DFT results

## the gas-phase dissociation Ph → C6H4 (SMILES c1ccccc#1) + H, parent molecule: phenyl radical
B2GP-PLYP-D3(BJ)//ωB97X-D3(BJ) results
remark: not checked against measurements
bond dissociation energy at 0 K: 3.50 eV

## reaction AuBr$_2$(g) → AuBr(g) + Br(g)
PBE0-D3(BJ)//ωB97X-D3(BJ) results
remark: not checked against measurements
bond dissociation energy at 0 K: 2.34 eV

## dissociation of gaseous TaO(NH$_2$)$_3$ into TaO(NH$_2$)$_2$ and NH$_2$
ωB97M-V//ωB97X-D3(BJ) results
remark: not checked against measurements
bond dissociation energy at 0 K: 4.46 eV

## gas-phase dissociation PhNHMe → C6H6N (SMILES [NH]c1ccccc1) + CH3, parent molecule: N-methylaniline
ωB97M-V//ωB97X-D3(BJ) results
remark: not checked against measurements
bond dissociation energy at 0 K: 3.11 eV

## gas-phase dissociation FeCp(CO)2 → FeCp(CO) + CO
ωB97M-V//ωB97X-D3(BJ) results
remark: not checked against measurements
bond dissociation energy at 0 K: 1.16 eV

## the gas-phase dissociation SiH2F → SiHF + H
ωB97M-V//ωB97X-D3(BJ) results
remark: not checked against measurements
bond dissociation energy at 0 K: 2.31 eV

## the gas-phase dissociation LaCl2Br → LaClBr + Cl
CCSD(T)//ωB97X-D3(BJ) results
remark: not checked against measurements
bond dissociation energy at 0 K: 5.29 eV

## reaction HfCl$_2$(NH$_2$)$_2$(g) → HfCl(NH$_2$)$_2$(g) + Cl(g)
ωB97M-V//ωB97X-D3(BJ) results
remark: not checked against measurements
bond dissociation energy at 0 K: 5.41 eV

## reaction MoCl$_5$(SH)(g) → MoCl$_4$(SH)(g) + Cl(g)
r2SCAN-D4//ωB97X-D3(BJ) results
remark: not checked against measurements
bond dissociation energy at 0 K: 1.34 eV

## gas-phase dissociation ZnMe(CH2Ph) → Zn(CH2Ph) + CH3
r2SCAN-D4//ωB97X-D3(BJ) results
remark: not checked against measurements
bond dissociation energy at 0 K: 2.81 eV

## gas-phase dissociation Mn(MeCp)(CO) → Mn(CO) + MeCp
r2SCAN-D4//ωB97X-D3(BJ) results
remark: not checked against measurements; a ligand is only loosely held, with no true bond
bond dissociation energy at 0 K: 3.84 eV

## the gas-phase dissociation InH2(NHtBu) → InH(NHtBu) + H
r2SCAN-D4//ωB97X-D3(BJ) results
remark: not checked against measurements
bond dissociation energy at 0 K: 2.92 eV

## gas-phase dissociation RhMe(CO)3 → Rh(CO)3 + CH3
PBE0-D3(BJ)//ωB97X-D3(BJ) results
remark: not checked against measurements
bond dissociation energy at 0 K: 2.31 eV

## reaction GeH$_3$I(g) → GeH$_2$I(g) + H(g)
B2GP-PLYP-D3(BJ)//ωB97X-D3(BJ) results
remark: not checked against measurements
bond dissociation energy at 0 K: 3.37 eV

## reaction SiH$_3$(NH$_2$)(g) → SiH$_2$(NH$_2$)(g) + H(g)
r2SCAN-D4//ωB97X-D3(BJ) results
remark: not checked against measurements
bond dissociation energy at 0 K: 3.63 eV

## reaction ZrH$_2$Cl$_2$(g) → ZrHCl$_2$(g) + H(g)
r2SCAN-D4//ωB97X-D3(BJ) results
remark: not checked against measurements
bond dissociation energy at 0 K: 2.93 eV